Ag4NaCl5 in I4/mmm, tetragonal (+0.75% uniaxial deformation along [001]) was studied in PET-MAD-S 1.6+D3(BJ) (machine-learned potential) (remark: without LO-TO splitting), where its highest-frequency Γ mode without LO–TO splitting equals 204 cm⁻¹.
B2AsN in P-4m2, tetragonal was studied in SG4 (remark: without LO-TO splitting), where its highest-frequency Γ mode without LO–TO splitting equals 833 cm⁻¹.
Within DFT (r2SCAN), PdMo8 in I4/mmm, tetragonal (remark: without LO-TO splitting) is found to have a highest-frequency Γ mode without LO–TO splitting of 269 cm⁻¹.
Zn3MgS3Se in P3m1, trigonal was studied in DFT (PBEsol) (remark: without LO-TO splitting), where its highest-frequency Γ mode without LO–TO splitting equals 376 cm⁻¹.